Simulation summary

formula	case	method	remark	result
[In(C4H4O6)(OH)(H2O)4] species in an aqueous medium	octahedral, singlet, ligand bound by 1 carboxyl O, protonated at alcohol O ×2; ligand, in any protonation state: L-tartrate	ωB97M-V/SMD//B3LYP-D4 with no outer waters	-	Wiberg bond order from In to the ligand's carboxyl O 0.37; Wiberg bond order from In to hydroxide 0.60; lowest Wiberg bond order from In to water 0.27; highest Wiberg bond order from In to water 0.30
N vacancy near the interface of SiO2 on Si3N4 (model 2)	2.2 Å from interface 2 in a-Si3N4, coordinated by 3 Si	r²SCAN	one site in one model; a metastable level in HSE06; the same calculation in HSE06 missed its lab check	transition level above valence band of amorphous Si3N4 (+1/0) 2.34 eV; transition level above valence band of amorphous Si3N4 (0/-1) 2.04 eV
baddeleyite-type hafnium oxide	O-site vacancy adjacent to a La dopant on a Hf site (V_{O}–La_{Hf}), defect charge -1, O site with CN = 3, host d(O–Hf) = 2.04–2.14 Å	r²SCAN	the vacancy's electrons may be shared out unevenly	Bader charge of O (one atom 2.3 Å from the defect's centre) -1.29 e; Bader charge of O (one atom 2.5 Å from the defect's centre) -1.29 e; Bader charge of O (one atom 2.6 Å from the defect's centre) -1.34 e; Bader charge of Hf (one atom 2.6 Å from the defect's centre) 2.19 e; Bader charge of O (mean over 2 atoms 2.7 Å from the defect's centre) -1.33 e; Bader charge of Hf (one atom 2.8 Å from the defect's centre) 2.05 e
amorphous SiO2 with a surface OH density of 4.1 nm⁻²	band of the rock of CH3 bonded to N (the 2nd highest in wavenumber of 3 such; one mode per cell) at the reacting site before the step O-H* + (O)2Hf(C5H5)(NMe2)* → (O)3Hf(C5H5)* + HNMe2 (earlier: HfCp(NMe2)3 binds at O-H and loses NMe2 as HNMe2, then the grafted group loses NMe2 as HNMe2 to another O-H), 1.5 nm² supercell	rev-vdW-DF2	not checked against measurements; one small patch, and a learned potential made the glass	infrared intensity (per cell, field normal to the surface) 1.9 km/mol
wet-etch step in which H3PO4 in water breaks the In-N bond of the InN cluster model In(OH)2(H2O)-NHIn(OH)2(H2O)	explicit solvation by 3 further H2O, 1 mol dm⁻³ etchant, mechanism in which the metal first coordinates the new ligand	r2SCAN-D4/SMD//B3LYP-D4	this method missed its lab check; the change with temperature is unreliable; the metal has fewer neighbors than in many solids, so may react far more easily than its film; the metal may hold too few waters; ωB97M-V's barriers on metals are below measured ones; forms with a further bridge, which can be much lower, were left out	log10 of the Eyring rate per bond in s⁻¹ (80 °C, 1 mol/L of etchant) 1.8
NH3-assisted hydrolysis of the Si–O bond in Si(CH3)(OH)2-OSi(OH)3 (a low-k organosilicate cluster model) in aqueous solution	3 additional explicit water molecules, 1 M etchant, associative mechanism	PBE0-D3(BJ)/SMD//B3LYP-D4	this method missed its lab check	Gibbs energy barrier at 25 °C (largest rise from the reactants or any minimum reached first) 70.5 kJ/mol; log10 of the Eyring rate per bond in s⁻¹ (25 °C, 1 mol/L of etchant) 0.4
wet-etch step in which aqueous HF2⁻ breaks the Ge-Si bond of the SiGe cluster model GeH2(SiH3)-SiH3	explicit solvation by 2 extra waters, 1 molar etchant, direct channel, not via an adduct	ωB97M-V/SMD//B3LYP-D4	this method missed its lab check; ωB97M-V's barriers for Ge and SiGe are far above those from measured etch rates	gas-phase electronic part of the Gibbs energy barrier at 25 °C 73.0 kJ/mol; continuum solvation part of the Gibbs energy barrier at 25 °C 43.7 kJ/mol; zero-point part of the Gibbs energy barrier at 25 °C -5.8 kJ/mol; thermal enthalpy part of the Gibbs energy barrier at 25 °C 4.3 kJ/mol; entropic (-TΔS) part of the Gibbs energy barrier at 25 °C 40.3 kJ/mol
gaseous InBrI	name: bromoiodoindium	binary-encounter-Bethe (BEB) theory on Hartree-Fock orbitals with an ωB97M-V threshold	this method missed its lab check	peak total electron-impact ionization cross section 13.1 Å²
breakdown of surface-bound CH3NCCH to adsorbed CH3N and CHC fragments on (010)-oriented ScSi (Sc/Si surface termination, unit cell edges c < a < b)	-	r2SCAN+rVV10//rev-vdW-DF2	the same calculation in rev-vdW-DF2 missed its lab check	activation barrier from the adsorbed reactant 1.47 eV
monoclinic zirconia	Ag dopant on a Zr site (Ag_{Zr}), μ_tot(q = +1) = 0 μB, μ_tot(q = 0) = 1 μB	DD-r2SCAN	the same atoms are lower as another defect; the spin is unsure; one charge is never the lowest (negative U); one vibration describes it poorly; from an extrapolated curve; such values missed their lab check	Huang Rhys factor (charge +1, from the geometry of charge 0) 52
SiC (polytype 3C, space group F-43m, dopant O, Si-site dopant occupancy 3.12%, concentration 1.5×10²¹ cm⁻³)	neutral dopant superlattice, r2SCAN cell parameters of the undoped host, mm2 (C2v) symmetry at the dopant, SOC excluded	HSE06 on r2SCAN geometries	not checked against measurements; one dopant per cell can't show mixed charge states	number of free carriers per dopant in the host's bands 0.00
bixbyite indium oxide	O-site vacancy adjacent to a Mg dopant on an In site (V_{O}–Mg_{In}), on In bonded to 6 O at 2.19 Å on average, magnetization 1 μB per cell at charge +2 and 0 μB per cell at charge +1, not the lowest-energy form at charge +1	r²SCAN	one charge would lose its carrier to a band; depends on the cell's size; the host itself traps this carrier about as well; this method missed its lab check	transition level above valence band (+2/+1) -0.29 eV; transition level below conduction band (+2/+1) 1.95 eV